Simulation summary

compound; case; method; remark; result
gaseous α-terpinene; name: 1-isopropyl-4-methyl-1,3-cyclohexadiene; G0W0@ωB97X-D3(BJ)//ωB97X-D3(BJ); not checked against measurements; "binding energy of occupied level 20 (counted from the highest, with levels of like energy grouped) 20.1 eV; binding energy of occupied level 21 (counted from the highest, with levels of like energy grouped) 22.0 eV; binding energy of occupied level 22 (counted from the highest, with levels of like energy grouped) 23.6 eV; binding energy of occupied level 23 (counted from the highest, with levels of like energy grouped) 25.2 eV; binding energy of occupied level 24 (counted from the highest, with levels of like energy grouped) 26.2 eV"
gaseous ZnMe2(thf); name: dimethyl(tetrahydrofuran)zinc; G0W0@ωB97X-D3(BJ)//ωB97X-D3(BJ); not checked against measurements; "binding energy of occupied level 20 (counted from the highest, with levels of like energy grouped) 20.5 eV; binding energy of occupied level 21 (counted from the highest, with levels of like energy grouped) 21.0 eV; binding energy of occupied level 22 (counted from the highest, with levels of like energy grouped) 21.2 eV; binding energy of occupied level 23 (counted from the highest, with levels of like energy grouped) 24.1 eV; binding energy of occupied level 24 (counted from the highest, with levels of like energy grouped) 25.2 eV; binding energy of occupied level 25 (counted from the highest, with levels of like energy grouped) 32.4 eV"
gaseous Ga(acac); name: (acetylacetonato)gallium; G0W0@ωB97X-D3(BJ)//ωB97X-D3(BJ); not checked against measurements; "binding energy of occupied level 20 (counted from the highest, with levels of like energy grouped) 25.3 eV; binding energy of occupied level 21 (counted from the highest, with levels of like energy grouped) 31.6 eV"
gaseous Bi(OtBu)3; name: tris(tert-butoxo)bismuth; G0W0@ωB97X-D3(BJ)//ωB97X-D3(BJ); not checked against measurements; "binding energy of occupied level 20 (counted from the highest, with levels of like energy grouped) 19.6 eV; binding energy of occupied level 21 (counted from the highest, with levels of like energy grouped) 22.0 eV; binding energy of occupied level 22 (counted from the highest, with levels of like energy grouped) 22.4 eV; binding energy of occupied level 23 (counted from the highest, with levels of like energy grouped) 24.5 eV; binding energy of occupied level 24 (counted from the highest, with levels of like energy grouped) 29.4 eV; binding energy of occupied level 25 (counted from the highest, with levels of like energy grouped) 29.9 eV"